Calculated properties

At the r²SCAN on HSE06 geometries level, a Ru(Al) center in 2H-aluminium nitride (charge 0, spin 1/2, about C1 symmetry, nucleus: N with 3 Al at 1.84 to 1.88 Å and 1 Ru at 2.02 Å, 2.02 Å from the atom with the most spin, the lower in isotropic coupling's size of 2 such) shows a ¹⁴N NQCC of 1.72 MHz and a net unpaired spin inside the atomic Voronoi polyhedron of 0.071 electrons.